Computed values

[DFT (r2SCAN)] ZnSr3Ba (Pm-3m): d(log moment)/d(log volume) = -0.02, bulk modulus under hydrostatic loading = 14.7 GPa
[DFT (r2SCAN)] PtMgCuO4 (Imma): d(log moment)/d(log volume) = 0.15, bulk modulus under hydrostatic loading = 146 GPa
[DFT (r2SCAN)] FeMn4V5 (P4/mmm): d(log moment)/d(log volume) = 1.73, bulk modulus under hydrostatic loading = 96.2 GPa
[DFT (r2SCAN)] ZrCoRuGa (F-43m): d(log moment)/d(log volume) = 15.6, bulk modulus under hydrostatic loading = 166 GPa
[DFT (r2SCAN)] Sn2CuY2 (C2/m): d(log moment)/d(log volume) = -0.04, bulk modulus under hydrostatic loading = 76.9 GPa
[DFT (r2SCAN)] Y2Co7 (R-3m): d(log moment)/d(log volume) = 0.77, bulk modulus under hydrostatic loading = 128 GPa
[DFT (r2SCAN)] MgScY (Cmcm): d(log moment)/d(log volume) = 0.11, bulk modulus under hydrostatic loading = 47.0 GPa
[DFT (r2SCAN)] NiCeSi (I4_1md): d(log moment)/d(log volume) = 4.84, bulk modulus under hydrostatic loading = 92.8 GPa
[DFT (r2SCAN)] Zn3RuSc10 (P6_3/mmc): d(log moment)/d(log volume) = 3.19, bulk modulus under hydrostatic loading = 70.4 GPa
[DFT (r2SCAN)] MnYSi (Pnma): d(log moment)/d(log volume) = 0.66, bulk modulus under hydrostatic loading = 82.7 GPa
[DFT (r2SCAN)] RuCuO3 (Im-3): d(log moment)/d(log volume) = 0.79, bulk modulus under hydrostatic loading = 243 GPa
[DFT (r2SCAN)] Zr6NiRu5 (Immm): d(log moment)/d(log volume) = 1.82, bulk modulus under hydrostatic loading = 181 GPa
[r²SCAN+U+rVV10] MnLiRb2Cl6 (P-3m1): d(log moment)/d(log volume) = 0.11, bulk modulus under hydrostatic loading = 21.3 GPa
[r²SCAN+U] W3O8 (Cmmm): d(log moment)/d(log volume) = 1.06, bulk modulus under hydrostatic loading = 286 GPa
[DFT (r2SCAN)] Pt3Ni7 (C2/m): d(log moment)/d(log volume) = 0.74, bulk modulus under hydrostatic loading = 224 GPa
[DFT (r2SCAN)] Bi2CrZr4 (I4/mcm): d(log moment)/d(log volume) = 0.99, bulk modulus under hydrostatic loading = 71.4 GPa